At the r2SCAN+rVV10 level, NaIn4I5 (sodium indium iodide) [No. 87] shows an In quadrupolar coupling constant CQ (absolute value) of 15.6 MHz and a highest pure quadrupole resonance frequency of indium of 2.50 MHz.
At the r2SCAN meta-GGA level, Cu5AuGe2 [I4/mmm] shows a calculated band gap with SOC of 0.00 eV.
According to r2SCAN meta-GGA, VCrNi6 intermetallic [No. 38] has a calculated energy band gap of 0.00 eV.
At the r2SCAN meta-GGA level, Fe2Sc3B2N3 [I4/mmm] shows a mean imaginary part of the interband dielectric function from 800 to 2500 nm of 15.
At the HSE06 hybrid DFT level, Na2Fe2OSe2 [No. 139] shows a calculated energy band gap of 2.61 eV.
At the r2SCAN meta-GGA level, Co4Ni2Ir3 intermetallic [No. 12] shows a partial DOS of Co 3d states at EF per eV and Co atom of 0.99, a partial DOS of Ni 3d states at EF per eV and Ni atom of 0.85 and a partial DOS of Ir 5d states at EF per eV and Ir atom of 0.91.
At the r2SCAN meta-GGA level, Zr2Co3Ge4 (zirconium cobalt germanide) [No. 64] shows a minimum Co–Ge interatomic distance of 2.34 Å and a minimum Zr–Ge interatomic distance of 2.82 Å.
According to r2SCAN+U+rVV10, FrMoBr6 (francium molybdenum bromide) [No. 15] has a fully spin-polarised energy range at the top of the valence band of 0.27 eV and a spin splitting between the conduction band edges of 1.42 eV.